Computed values

formula	system	functional	remark	log10[uptake rate on W(110) / uptake rate on SiO$_2$] at 150 °C	log10[uptake rate on W(110) / uptake rate on SiO$_2$] at 250 °C	log10[uptake rate on W(110) / uptake rate on SiO$_2$] at 350 °C
bare W(110) vs. a-SiO$_2$ (4.1 OH/nm²)	initial uptake of methoxo(methyl)bis(methylcyclopentadienyl)hafnium after the inhibitor 3-hexyne (100 Pa; a full layer wherever it stays), at 10 Pa precursor	transition-state theory on optB88-vdW//r2SCAN+rVV10 (no better than guessing on published processes)	r2SCAN+rVV10 missed its lab check on sticking probabilities; first steps on ideal surfaces, not a film's selectivity; one patch of a glass that a learned potential made; the reference surface relaxed to a lower form; the slab has a lower form; this approach missed its lab check on selectivity; uptake on W(110) is rough	-19.7	-17.5	-15.9